reaction Ru(dmpd)* + O* → Ru(CH3C(CH)CHC(CH2)CH3)* + OH* on Ru(0001), dmpd: 2,4-dimethylpentadienyl
functional: optB88-vdW//rev-vdW-DF2
remark: the same calculation in rev-vdW-DF2 missed its lab check
activation barrier with respect to the separately adsorbed reactants: 1.86 eV

elementary step CH₂CCH* + O* → CHCCH* + OH* on Mo(321)
functional: r²SCAN+rVV10//rev-vdW-DF2
remark: the same calculation in rev-vdW-DF2 missed its lab check
activation barrier with respect to the separately adsorbed reactants: 1.61 eV

reaction Rh(acac)(cod)* + H* → Rh(cod)* + Hacac* on Rh(111) precovered with 10.2 H per nm², 1.57 nm² cell, Hacac: acetylacetone (enol), acac: acetylacetonate, cod: 1,5-cyclooctadiene
functional: RPBE//rev-vdW-DF2
remark: the barrier may be too low, as DFT didn't follow the whole path; DFT didn't follow the whole path
activation barrier with respect to the separately adsorbed reactants: 1.13 eV

surface reaction Al(CH₃CH(CH₂)CH₃)3(ads) + TiBr₄(ads) → Al(CH₃CH(CH₂)CH₃)3Br(ads) + TiBr₃(ads) on Al-terminated Al₃Ti(110)
functional: rev-vdW-DF2
remark: this method missed its lab check; the program warned about an electronic state
activation barrier with respect to the separately adsorbed reactants: 0.58 eV

step from cyclo[CH(O)CH₂CH₂CHCHCH₂CH₂CH]* and O* (initial state) to cyclo[CCH(O)CH₂CH₂CHCHCH₂CH₂]* and OH* (final state) on the Ir(111) facet
functional: optB88-vdW//rev-vdW-DF2
remark: the same calculation in rev-vdW-DF2 missed its lab check
activation barrier with respect to the separately adsorbed reactants: 1.04 eV

surface reaction Al(CH₃)₂Cl* + ScCl₃* ⟶ Al(CH₃)₂Cl₂* + ScCl₂* on the Al/Sc-terminated Al₃Sc(111) slab
functional: optB88-vdW//rev-vdW-DF2
remark: the same calculation in rev-vdW-DF2 missed its lab check; only an estimate, as no saddle converged
activation barrier with respect to the separately adsorbed reactants: 1.06 eV